GGA-PBEsol gives tetragonal Al2CS (P-4m2) a bulk modulus B of 118 GPa.
GGA-PBEsol gives tetragonal AgZn2AlTe4 (I-42m) a bulk modulus B of 50 GPa.
GGA-PBEsol gives NaLi2Se9 (Imm2) a bulk modulus B of 28 GPa.
GGA-PBEsol predicts that trigonal Y3Zn2Ga (P-3m1) has a bulk modulus B of 70 GPa.
HSE06 predicts that tetragonal Sc2SbO2 (I4/mmm) has a bulk modulus B of 93 GPa.
MACE-MPA-0 (machine-learned potential) gives rhombohedral Y2Pt3Cu (R-3m) a bulk modulus B of 138 GPa.
PET-MAD-S 1.6 (machine-learned potential) predicts that tetragonal Cu2CdI4 (I-42m) has a bulk modulus B of 22 GPa.
GGA-PBEsol predicts that hexagonal Ca2Cu2BiAs (P-6m2) has a bulk modulus B of 58 GPa.
HSE06 gives orthorhombic Na5H4Cl (Immm) a bulk modulus B of 24 GPa.
GGA-PBEsol predicts that rhombohedral BaSrAgZn (R3m) has a bulk modulus B of 19 GPa.
MACE-MPA-0 (machine-learned potential) predicts that cubic Ba2RuTlO6 (Fm-3m) (remark: not the ground state) has a bulk modulus B of 110 GPa.
HSE12 gives monoclinic AlGaV2O8 (Cm) a bulk modulus B of 157 GPa.
MACE-MPA-0 (machine-learned potential) gives hexagonal Pd3In2Ge (P6/mmm) a bulk modulus B of 94 GPa.
rVV10 predicts that Hg3Ga3Te2SeI3 (P31m) has a bulk modulus B of 24 GPa.
GGA-PBEsol gives trigonal TiHfV2N4 (P3m1) a bulk modulus B of 241 GPa.
GGA-PBEsol gives tetragonal InBN2 (P-4m2) a bulk modulus B of 219 GPa.
GGA-PBEsol gives Ti4S5O (C2) a bulk modulus B of 88 GPa.
GGA-PBEsol predicts that rhombohedral W4Mo3 (R3m) has a bulk modulus B of 306 GPa.
HSE06 gives YNi2Zn (R-3m) a bulk modulus B of 92 GPa.
SevenNet-0 (machine-learned potential) predicts that monoclinic WMoGe2Si2 (Cm) has a bulk modulus B of 182 GPa.
MACE-MPA-0 (machine-learned potential) gives monoclinic OsInO4 (P2_1/c) a bulk modulus B of 170 GPa.
Stillinger-Weber (force field) gives HgZn5Te6 (P3m1) a bulk modulus B of 50 GPa.
GGA-PBEsol gives TiSn3S6Se2 (C2/m) a bulk modulus B of 39 GPa.
PET-OMAD-S (machine-learned potential) predicts that monoclinic Rb2AuAgTe2 (C2/m) has a bulk modulus B of 13 GPa.